Calculated properties

compound, symmetry, case, method, E_surf [J/m^2]
NaNbO₂, #194, "(112̄0) face, 7.4 Å film", SevenNet-0 (machine-learned potential), 1.5